First-principles data

LDA (VWN) predicts that Al2PBi (R-3m) (ε_biaxial = -1.2%, strain plane (0001)) has a density of states within about 0.4 eV of the Fermi level of 0.384 states/eV per atom.
GGA-PBEsol gives an In-on-Sb substitution in pyrite-type PtSb2 (1 of 16 replaced) a density of states within about 0.4 eV of the Fermi level of 0.300 states/eV per atom.
r²SCAN+SOC gives a neutral vacant Zr site (next to 2 C and 4 N) in Zr2CN (Pmmm) (+3% biaxial strain in the (100) plane (cubic {110}), 32-atom supercell) a density of states within about 0.4 eV of the Fermi level of 0.190 states/eV per atom.
GGA-PBEsol predicts that a Ca-on-La substitution in LaB6 (Pm-3m) (1 of 4 replaced) has a density of states within about 0.4 eV of the Fermi level of 0.117 states/eV per atom.
GGA-PBEsol predicts that Ta4SiC3 (Pm-3m) has a density of states within about 0.4 eV of the Fermi level of 0.391 states/eV per atom.
BLYP predicts that an As-on-Si substitution (next to 2 Co, 2 Ni and 6 Si) in Ni3CoSi8 (Pmmm) (12.5% As doping) has a density of states within about 0.4 eV of the Fermi level of 0.275 states/eV per atom.
GGA-PBEsol predicts that Hg2PbSn (Cmmm) has a density of states within about 0.4 eV of the Fermi level of 0.436 states/eV per atom and a highest zone-centre vibration of the computed cell of 99.72 cm⁻¹.
DFT-LDA gives Bi3Sb3Se4S2 (P3m1) a density of states within about 0.4 eV of the Fermi level of 0.166 states/eV per atom.
GGA-PBE predicts that a neutral Ru-on-La antisite defect in Ru2LaP2 (I4/mmm) (supercell of 25 atoms) has a density of states within about 0.4 eV of the Fermi level of 0.442 states/eV per atom.
GGA-PBEsol predicts that a neutral Ce vacancy in Ce2LaO3 (P-3m1) (24-atom cell) has a density of states within about 0.4 eV of the Fermi level of 1.353 states/eV per atom, a spin polarisation near the Fermi level of 12.49 %, a net spin moment of the cell of 1.338 μB and a largest spin moment on one atom of 0.297 μB.
optB88-vdW predicts that TaNb3AsP3 (Cm) has a density of states within about 0.4 eV of the Fermi level of 0.254 states/eV per atom.
GGA-PBE gives CuPdSi4 (R-3m) a density of states within about 0.4 eV of the Fermi level of 0.315 states/eV per atom.